DFT results

compound & system & functional & remark & result \\
\hline
surface reaction Si$_2$H$_6$* → SiH$_3$SiH$_2$* + H* on CoSi (100), Co/Si-terminated, carrying 1.9 EtCp per nm² beforehand & 1.56 nm² cell & RPBE//rev-vdW-DF2 & - & reverse activation barrier from the separately adsorbed products 0.67 eV; energy of the transition state relative to the gas-phase reactant -0.77 eV \\
reaction Si3H8* → SiH3SiH2* + SiH3* on Ni-terminated δ-Ni2Si(100) (axes b < a < c) precovered with 2.9 PF3 per nm² & 1.05 nm² cell & r2SCAN+rVV10//rev-vdW-DF2 & the same calculation in rev-vdW-DF2 missed its lab check on clean surfaces' barriers; the layer rearranges into a higher form than its reference, and a lower one may exist; the barrier may be too low, as DFT didn't follow the whole path & reverse activation barrier from the separately adsorbed products 1.75 eV; energy of the transition state relative to the gas-phase reactant -3.03 eV \\
the reaction CH4* → CH3* + H* on Ru(10-15) precovered with 7.4 CH3 per nm² & 1.35 nm² cell & RPBE//rev-vdW-DF2 & - & reverse activation barrier from the separately adsorbed products 0.37 eV; energy of the transition state relative to the gas-phase reactant 1.66 eV; energy of the transition state less that on the clean surface, both relative to the gas 0.92 eV \\
reaction SiH3CH3* → CH3* + SiH3* on Ru/Si-terminated CsCl-type RuSi(110) precovered with 2.1 tmm per nm² & 0.97 nm² cell, tmm: trimethylenemethane & RPBE//rev-vdW-DF2 & the surface itself rearranges & reverse activation barrier from the separately adsorbed products 1.83 eV; energy of the transition state relative to the gas-phase reactant 1.67 eV; energy of the transition state less that on the clean surface, both relative to the gas 1.07 eV \\
bond-breaking step HCHO* → CH$_2$* + oxygen adatom on iridium (111) with a preadsorbed PF$_3$ density of 2.9 nm⁻² & 1.03 nm² cell & RPBE//rev-vdW-DF2 & an adsorbed state may be short-lived & reverse activation barrier from the separately adsorbed products 1.13 eV \\
elementary step WOF* → WF* + O* on the Si termination of tetragonal WSi$_2$(112) at 9.6 nm⁻² F precoverage & 1.24 nm² cell & RPBE//rev-vdW-DF2 & the surface itself rearranges; the barrier may be too high, as the path starts above the reactants' lowest state; may include a further rebuilding of the surface & reverse activation barrier from the separately adsorbed products 1.38 eV \\